Calculated properties

KCuF3 (Pm-3m) by LDA -> density of electronic states g(E) within roughly 0.4 eV on either side of the Fermi level 0.311 states/eV per atom
sodium palladium carbide Na₂PdC₂ (P-3m1), (11-20)-oriented surface, film thickness 4.5 Å by PBEsol -> surface energy per unit area 0.42 J/m²
4H-SiC, (10-10)-oriented surface, H-terminated 10.7 Å slab by PBE -> conduction band minimum below the vacuum level 2.42 eV
MnSe2 (Pa-3) by PBEsol (remark: not the ground state) -> total magnetic moment per atom 0.34 μ_B/atom; vs experimental value: MnSe2 (P-3m1): saturation moment per atom 1.3 μB (monolayer, film, approximate, MBE-grown on GaSe-seeded GaAs)